DFT results

| compound | symmetry | system | theory | remark | reorganization energy in charge state 0, from the optimized geometry of charge state -1 [eV] | reorganization energy in charge state -1, from the optimized geometry of charge state 0 [eV] |
|---|---|---|---|---|---|---|
| quartz (SiO₂) | No. 154 | hydrogen interstitial defect complexed with a hafnium atom occupying a silicon lattice site, spin state with total moment 1 μB for defect charge 0 and 0 μB for defect charge -1, metastable form of the defect at charge 0 | r2SCAN | one charge is never the lowest (negative U); such values missed their lab check | 1.91 | 3.02 |